Formula & Space group & System & Method & Remark & Result \\
\hline
gas-phase reaction CoCl(NH₂)⁻ → CoCl + NH₂⁻ & - & - & ωB97M-V//ωB97X-D3(BJ) & not checked against measurements & ΔE_diss(0 K) 4.34 eV \\
monoclinic ordered Hf₀.₅Zr₀.₅O₂ & P2₁ & sodium interstitial (Naᵢ), an ordered alloy & HSE06 & this charge state isn't settled & nearest-neighbour Na–O distance, charge state -1 2.03 Å \\
reduced-density amorphous InGaZnO₄ (ρ = 5.53 g cm⁻³) & - & In atom (bonded to 6 O; to 5 O without the defect; 3.97 Å from the defect) at an O vacancy (charge 0; the missing O was bonded to 2 In and 2 Zn; nearest metals In at 1.6 Å, In at 1.9 Å, Zn at 2.4 Å, Zn at 3.1 Å and Ga at 3.6 Å) & HSE06 on r²SCAN geometries & such values missed their lab check, which had only other elements; a learned potential made the glass & C_Q (e²qQ/h) of ¹¹⁵In 300 MHz \\
coherent epitaxial Ir film on Nb(110) & - & - & r²SCAN+rVV10 & this method missed its lab check on wetting & film growth energy per atom for ML 1 with unstrained bulk metal as the reference (negative sign = wetting) -0.25 eV; ΔE per atom for adding monolayer 2 from unstrained bulk metal 0.80 eV; ΔE per atom for adding monolayer 3 from unstrained bulk metal 0.40 eV; surface energy change Δγ at 1 ML, with the film metal referenced to its bulk -0.52 J/m2; binding energy per atom of the first monolayer relative to free atoms (positive = bound) 7.83 eV; burial energy per atom of the first monolayer, below the substrate's top layer -0.14 eV \\
Al/Rh-terminated RhAl(110) with adsorbed CN & - & - & RPBE//rev-vdW-DF2 & the same calculation in rev-vdW-DF2 missed its lab check & E_form (ref. CH₄(g), NH₃(g), H₂(g)) 2.75 eV \\
gaseous BCl2(OiPr) & - & name: dichloro(isopropoxy)borane & ωB97M-V//ωB97X-D3(BJ) & not checked against measurements; the ion is at best metastable & vertical electron detachment energy of the anion 1.12 eV \\
isolated Ca⁰–Ga⁰ atom pair & - & lowest electronic state found & scalar-relativistic r²SCAN & - & ε_HOMO(R = 1.8 Å) -3.39 eV; ε_HOMO(R = 2 Å) -3.53 eV; ε_HOMO(R = 2.2 Å) -3.72 eV; ε_HOMO(R = 2.4 Å) -3.56 eV; ε_HOMO(R = 2.6 Å) -3.35 eV \\
fluorine-on-oxygen substitutional defect in amorphous indium-gallium-zinc oxide (In:Ga:Zn molar ratio of 2:1:1) & - & at an O site originally bonded to Ga at 1.86 Å, Ga at 1.88 Å, Zn at 2.10 Å, In at 2.14 Å, Fermi level at the conduction band minimum, against ½F2 and ½O2 & r2SCAN & a learned potential made the glass; not checked against measurements; one site in one model & ΔE_f (charge +1) -0.35 eV \\
gas-phase dissociative ionization e⁻ + Ir(Me-amd)(C2H4)2 → Ir(Me-amd)(C2H4) + C2H4⁺ + 2 e⁻ & - & Me-amd: N,N'-dimethylacetamidinato & r²SCAN-D4//ωB97X-D3(BJ) & not checked against measurements & E_th (thermochemical, 0 K) 12.43 eV \\
gas-phase reaction Ir(allyl)(chd) → Ir(chd) + allyl & - & chd: 1,3-cyclohexadiene & a collision-limit estimate on PBE0-D3(BJ) & not checked against measurements & log10 of the upper limit to the high-pressure-limit rate constant (s⁻¹) at 200 °C -23.8; log10 of the upper limit to the high-pressure-limit rate constant (s⁻¹) at 300 °C -16.1; log10 of the upper limit to the high-pressure-limit rate constant (s⁻¹) at 400 °C -10.8 \\
coherent epitaxial Re film on Cu(110) & - & 1 monolayer & r²SCAN+rVV10 & - & surface work function 5.11 eV; min. distance, first deposited layer to substrate copper atoms 2.56 Å; net atomic charge from Bader analysis, per first-layer atom 0.02 e; unsigned Hirshfeld spin moment per atom in the outermost layer 0.73 μ_B; surface-layer d-band centre with respect to the Fermi level -0.99 eV \\
reaction Ru(EtCp)* + O* → Ru(cyclo[C(CHCH3)CHCHCHCH])* + OH* on Ru(10-11) & - & - & r²SCAN+rVV10//rev-vdW-DF2 & the same calculation in rev-vdW-DF2 missed its lab check; the barrier may be too low, as DFT didn't follow the whole path & activation barrier from reactants adsorbed at infinite separation 1.56 eV \\
elementary step CH₃I* → CH₃* + I* on β-Mo₂N(001) (Mo/N termination) & - & - & harmonic transition-state theory on rev-vdW-DF2 & this method missed its lab check on barriers & lg(k_fwd/s⁻¹) at 200 °C 10.8; lg(k_fwd/s⁻¹) at 300 °C 11.2; lg(k_fwd/s⁻¹) at 400 °C 11.5; log₁₀(k_−1/s⁻¹), reverse step, per site with θ = 1 for each reacting adsorbate, T = 300 °C -5.9; log₁₀ of the surface reaction probability per collision from the gas phase at 300 °C 0.0 \\
amorphous In-Ga-Zn-O (In:Ga:Zn = 1:1:2) & - & In atom (bonded to 6 O; 3.63 Å from the defect) at interstitial H (charge -1; as H on metal; nearest metals Zn at 1.7 Å, Zn at 1.9 Å, In at 2.2 Å, Zn at 2.7 Å and Ga at 3.5 Å) & LAK on r²SCAN geometries & such values missed their lab check, which had only other elements; a learned potential made the glass; usually not the lowest form at this charge & C_Q (e²qQ/h) of ¹¹⁵In -284 MHz \\
H-passivated Si(001)-(2×1) with one P atom immediately below the reaction site & - & reaction Si2H6(g) + H* → SiH3* + SiH4(g) (exchange with a surface group; the molecule's Si atom gives one of its own H atoms to the leaving group, and takes the surface's) at a surface Si atom, 2.36 nm² cell & r²SCAN+rVV10 & - & lower bound on the imaginary vibrational wavenumber of the transition state 56 cm-1 \\
Si0.5Ge0.5(100), with OH on each dimer's Si and H on its Ge, on alternate sides of the row & - & band of the bend of GeH bonded to Ge and two Si (4 modes per cell), 1.2 nm² cell & PBEsol & one random arrangement of the alloy & harmonic vibrational frequency (intensity-weighted average) 537 cm-1 \\
indium zinc oxide (amorphous, 2 In per 1 Zn) & - & O atom (bonded to 3 In and 1 Zn; to 3 In without the defect; 3.58 Å from the defect) at an O vacancy (charge +2; the missing O was bonded to 3 In; nearest metals In at 2.2 Å, In at 2.2 Å, In at 2.8 Å, In at 3.3 Å and In at 3.6 Å) & r2SCAN & such values missed their lab check; a learned potential made the glass; includes a lasting rearrangement of the glass & ¹⁷O quadrupolar coupling constant C_Q -2.64 MHz; quadrupole asymmetry parameter η 0.34 \\
wurtzite AlN with Sc on 16.7% of the cation sites & - & (0001) film at -1% biaxial strain, one quasi-random Al40Sc8N48 cell & LDA & the same calculation in r2SCAN+rVV10 missed its lab check & kt² 10.9 % \\
Cl-Si(100)(2×1) with one Si-Cl bond on each dimer atom & - & recoil ejection of Cl from the surface, kick 50° from the outward normal at a random open azimuth to the Cl atom, which has 1 Cl-Si bond to the surface and is outermost, 1.18 nm² cell at 0 K & r2SCAN & this method missed its lab check on differences between elements' cohesive energies & energy required to fully detach neutral Cl without re-optimisation of any atomic positions 4.06 eV \\
beta-Si₃N₄ & - & substitutional tin impurity at the silicon site (SnSi), charge -2, atom: Sn with 4 N at 2.12 to 2.58 Å, part of the defect & r²SCAN ΔSCF & such values missed their lab check, which had only other elements & Sn 3d core-level binding energy shift relative to substitutional Sn on the Si site in charge state 0 -2.48 eV; initial-state term of ΔE_B(Sn 3d) (reference: Sn on the Si site, defect charge 0) -2.31 eV; Sn 3d XPS shift due to final-state effects (referenced to tin substituting for silicon in the 0 charge state) -0.17 eV \\
polar orthorhombic (Pca21) HfO2 with Sr on 3.12% of the cation sites and compensating vacancies on 1.56% of the O sites & - & (111) film at +2% biaxial strain, one quasi-random Hf31SrO63 cell, uniform polarization reversal through the tetragonal structure & r²SCAN+rVV10 & the tetragonal structure is no minimum here, so the path may pass by others & cell volume per cation at the saddle point 33.78 Å^3; computed electronic band gap (at the transition state) 4.57 eV \\
gallium zinc oxide (amorphous, 2 Ga per 1 Zn) & - & Zn atom (neighbours O at 1.93, 1.95, 1.99 and 2.01 Å; nearest metal Zn at 2.86 Å; 4.47 Å from the defect) at an O vacancy holding two H (charge +1; as two H on metals; the missing O was bonded to 2 Ga and 1 Zn; nearest metals Zn at 1.8 Å, Ga at 1.9 Å, Ga at 2.2 Å, Ga at 3.0 Å and Ga at 3.3 Å) & HSE06 on r²SCAN geometries & a learned potential made the glass; the structure isn't a minimum in HSE06; this form is never the stable one in HSE06 & s contribution to the local spin moment in the PAW sphere -0.001 electrons; p spin population ρ_p inside the atom's PAW sphere 0.002 electrons; net spin of d character in the atom's projector augmented-wave sphere 0.005 electrons \\
SiH₃(NiPr₂) on pristine cubic (bixbyite) Y₂O₃(111) & - & coverage 0.52 per nm², intact & rev-vdW-DF2//r²SCAN+rVV10 & not checked against measurements & ΔE_ads (negative means binding) -1.40 eV \\
cubic BP & - & chromium interstitial (Crᵢ), neutral & HSE06 & from a small supercell, whose images affect the defect strongly & shortest Cr–B distance around Cr (×4) 2.02 Å; Cr–B bond-stretching force constant (4 nearest B neighbours) 5.8 eV/Å²; shortest Cr–P distance around Cr (×6) 2.35 Å; Cr–P bond-stretching force constant (6 nearest P neighbours) 7.7 eV/Å² \\
pseudomorphic Ti on Os(0001) & - & - & rev-vdW-DF2 & the same calculation in r2SCAN+rVV10 missed its lab check on wetting & film growth energy per atom for ML 1 with unstrained bulk metal as the reference (negative sign = wetting) -0.48 eV; ΔE per atom for adding monolayer 2 from unstrained bulk metal 0.02 eV; ΔE per atom for adding monolayer 3 from unstrained bulk metal 0.14 eV; surface energy change Δγ at 1 ML, with the film metal referenced to its bulk -1.19 J/m2; binding energy per atom of the first monolayer relative to free atoms (positive = bound) 5.87 eV; burial energy per atom of the first monolayer, below the substrate's top layer -0.24 eV \\
gas-phase dissociation SiMe3(OEt) → SiMe3 + OEt & - & - & r²SCAN-D4//ωB97X-D3(BJ) & not checked against measurements; a structure keeps a stray imaginary mode & bond strength (BDE, 0 K) 4.68 eV \\
HfI₄ adsorbate on an a-Si₂N₂O slab (areal densities in nm⁻²: NH₂ = 1.7, OH = 3.4, NH = 3.4) & - & coverage 0.85 per nm², intact & rev-vdW-DF2//r²SCAN+rVV10 & not checked against measurements; one small patch, and a learned potential made the glass; the surface is metastable, as it has a lower form; a bond of the surface opens & ΔE_ads (negative means binding) -1.40 eV \\
In-substituted Si₃Ge (P-4m2, 12.5% of the Ge sublattice, dopant concentration 1.5×10²¹ cm⁻³) & - & ordered alloy, periodic array of neutral dopants, at the undoped r2SCAN lattice & r2SCAN & not checked against measurements & average linear lattice strain if the cell were allowed to relax 0.490 %; Δc/c upon cell relaxation 0.613 %; strain normal to the c axis if the cell were allowed to relax 0.429 %; ratio of linear lattice strain to dopant concentration, ε/N 3.25 Å^3; computed strain-only band gap change ΔE_g on doping 0.023 eV \\
P21/c monoclinic phase of Hf₀.₅Zr₀.₅O₂ with Be dopants at 3.12% of cation sites and charge-neutralizing O vacancies at 1.56% of sites & - & clamped to the polar phase's (111) plane at +2% biaxial strain, in its own lowest orientation, one quasi-random Zr16Hf15BeO63 cell & r²SCAN+rVV10 & - & ECN of O 3.2; mean bond length around O 2.100 Å \\
Cl at the coincidence interface of Ru(0001) with β-Si3N4(0001) & - & one solute atom per 1.58 nm², matched at 25:3 surface cells, rotated by 30°, Si3N4 strained by 2.6% and 2.6% & RPBE & the same calculation in r2SCAN missed its lab check; an idealized interface, with no sites tried inside the Si3N4; includes a transfer of charge that parted faces wouldn't have & Rice-Wang strengthening energy per solute atom (positive = strengthening, negative = embrittling), solute remaining on the Si₃N₄ surface -3.16 eV \\
monoclinic HfO₂ & P2₁/c & iridium interstitial (Irᵢ), net spin 1 μB at charge 0 and 0 μB at charge -1, in a metastable form at charge 0 & r2SCAN & one charge is never the lowest (negative U); the host also self-traps holes; such energies were too low in their lab check & vertical optical emission energy, defect to valence band, charge -1 before capture 1.59 eV; vertical excitation energy from the VBM to the defect level, initial charge state 0 3.63 eV \\
gas-phase dissociative electron attachment e⁻ + SiF2(OtBu) → SiF2⁻ + OtBu & - & - & PBE0-D3(BJ)//ωB97X-D3(BJ) & not checked against measurements & E_th (thermochemical, 0 K) 2.51 eV \\